| compound | symmetry | theory | result |
|---|---|---|---|
| BiLa3N | Pm-3m, cubic | r2SCAN+rVV10 | electronic density of states N(EF) with SO coupling 0.79 per eV per atom |
| C3Sc2Ta4Zn3 | C2/c, monoclinic | r2SCAN | electronic density of states N(EF) with SO coupling 0.40 per eV per atom; spin-orbit-corrected cohesive energy E_coh 6.03 eV per atom |
| P2Pd4SnSr | P4/mmm, tetragonal | r2SCAN | electronic density of states N(EF) with SO coupling 0.40 per eV per atom |
| Ce3Tl5 | Cmcm, orthorhombic | r2SCAN | electronic density of states N(EF) with SO coupling 0.72 per eV per atom |
| Ge4Ir3Pd | Pm, monoclinic | r2SCAN | electronic density of states N(EF) with SO coupling 0.29 per eV per atom |
| AuC2GeSc4 | P-6m2, hexagonal | r2SCAN | electronic density of states N(EF) with SO coupling 0.33 per eV per atom |
| ErNiSn | Pnma | r2SCAN | electronic density of states N(EF) with SO coupling 0.50 per eV per atom |
| STeTi | P21/m, monoclinic | r2SCAN+rVV10 | electronic density of states N(EF) with SO coupling 0.24 per eV per atom |
| CuLi2NpS4 | P2/m, monoclinic | r2SCAN | electronic density of states N(EF) with SO coupling 0.18 per eV per atom |
| CoSe5Ta2 | Cmcm, orthorhombic | r2SCAN+rVV10 | electronic density of states N(EF) with SO coupling 0.23 per eV per atom |
| Al4CaPt2 | Pnma, orthorhombic | r2SCAN | electronic density of states N(EF) with SO coupling 0.36 per eV per atom; spin-orbit-corrected cohesive energy E_coh 4.73 eV per atom |
| BaLaSn | I4/mmm, tetragonal | r2SCAN | electronic density of states N(EF) with SO coupling 0.49 per eV per atom |